First-principles data

## gaseous NiMe2, name: dimethylnickel
ωB97M-V//ωB97X-D3(BJ) results
Ni 3d character of the added electron's orbital in the geometry-optimised anion: 67 %
Ni 4s character of the added electron's orbital in the geometry-optimised anion: 28 %
√⟨r²⟩ of the excess-electron orbital at the anion's equilibrium structure: 1.3 angstrom

## gaseous NiHF, name: fluorohydridonickel
ωB97M-V//ωB97X-D3(BJ) results
Ni 3d character of the added electron's orbital in the geometry-optimised anion: 71 %
Ni 4s character of the added electron's orbital in the geometry-optimised anion: 25 %
√⟨r²⟩ of the excess-electron orbital at the anion's equilibrium structure: 1.2 angstrom

## gaseous NiF(dmamp), name: (1-dimethylamino-2-methyl-2-propoxo)fluoronickel
ωB97M-V//ωB97X-D3(BJ) results
Ni 3d character of the added electron's orbital in the geometry-optimised anion: 90 %
O 2p character of the added electron's orbital in the geometry-optimised anion: 6 %
√⟨r²⟩ of the excess-electron orbital at the anion's equilibrium structure: 1.0 angstrom

## gaseous Ni(MeCp)(allyl), name: (allyl)(methylcyclopentadienyl)nickel
ωB97M-V//ωB97X-D3(BJ) results
Ni 3d character of the added electron's orbital in the geometry-optimised anion: 49 %
C 2p character of the added electron's orbital in the geometry-optimised anion: 48 %
√⟨r²⟩ of the excess-electron orbital at the anion's equilibrium structure: 1.9 angstrom

## gaseous NiCl2(NH3), name: amminedichloronickel
ωB97M-V//ωB97X-D3(BJ) results
Ni 3d character of the added electron's orbital in the geometry-optimised anion: 90 %
Cl 3p character of the added electron's orbital in the geometry-optimised anion: 8 %
√⟨r²⟩ of the excess-electron orbital at the anion's equilibrium structure: 1.1 angstrom